Computed values

Compound & Space group & System & Functional & Remark & Result \\
\hline
Mg2YRu2 & I4/mmm & - & HSE & - & density of states within about 0.2 eV of the Fermi level 0.415 states/eV per atom; spin polarisation near the Fermi level -34.85 %; elastic constant C11 75.43 GPa; elastic constant C12 93.28 GPa; elastic constant C13 58.40 GPa; elastic constant C33 114.2 GPa \\
orthorhombic HfZrPt$_{2}$Ga$_{4}$ & Amm2 & - & LDA & - & density of states within about 0.2 eV of the Fermi level 0.396 states/eV per atom \\
orthorhombic Sc$_{4}$Nb$_{3}$Se & Cmmm & - & HSE & - & density of states within about 0.2 eV of the Fermi level 0.748 states/eV per atom \\
Pt3Pd & Pm-3m & on the lattice of Pt3Ag & optB86b-vdW & - & density of states within about 0.2 eV of the Fermi level 1.935 states/eV per atom \\
orthorhombic Nb$_{3}$WSn$_{2}$ & Amm2 & - & r²SCAN & - & density of states within about 0.2 eV of the Fermi level 0.473 states/eV per atom \\
tetragonal VRhZn & P4/nmm & -3% biaxial strain in the (001) plane, other dimensions held & LDA (VWN) & doubtful: the average over energy may be far from the value at the Fermi level itself, and can even change the other way & density of states within about 0.2 eV of the Fermi level 0.617 states/eV per atom \\
tetragonal ScRhPd$_{2}$ & P4/mmm & - & r2SCAN+rVV10 & - & density of states within about 0.2 eV of the Fermi level 0.965 states/eV per atom; mean Fermi velocity 3.494 10⁵ m/s \\
trigonal Pt$_{2}$SiGe$_{3}$ & P3m1 & on the lattice of Sn2SiGe3 & HSE & doubtful: a control may not isolate what it is meant to, or may not be quite as described & density of states within about 0.2 eV of the Fermi level 0.307 states/eV per atom \\
trigonal YLaAl$_{2}$Si$_{2}$ & P$\bar{3}$m1 & on the lattice of CaLaAl2Si2 & TM & - & density of states within about 0.2 eV of the Fermi level 0.279 states/eV per atom \\
tetragonal MnCr$_{7}$ & I4/mmm & - & PBEsol+SOC & doubtful: the run may have ended in a false, metastable or unconverged electronic or spin state & density of states within about 0.2 eV of the Fermi level 1.214 states/eV per atom; largest spin moment on one atom 0.016 μB \\
orthorhombic TaNb$_{2}$Si$_{6}$ & C222 & - & HSE & - & density of states within about 0.2 eV of the Fermi level 0.290 states/eV per atom \\
orthorhombic CoSi (cobalt monosilicide) & Pnma & +1.2% biaxial strain in the (001) plane & optB88-vdW & - & density of states within about 0.2 eV of the Fermi level 0.701 states/eV per atom; energy relative to the unstrained cell 3.504 meV/atom; mean in-plane stress, positive in tension 3.652 GPa \\